formula & case & functional & mean Au-Cl bond length [Å] & mean Au-P bond length [Å] & shortest intermolecular Cl-P contact [Å] & shortest intermolecular P-F contact [Å] & shortest intermolecular Cl-F contact [Å] & shortest intermolecular Au-Au contact [Å] \\
\hline
solid phase of Au(PF3)Cl & orthorhombic molecular crystal, Pnma (No. 62), Z = 4 & rev-vdW-DF2 & 2.298 & 2.204 & 3.42 & 3.18 & 3.15 & 3.22 \\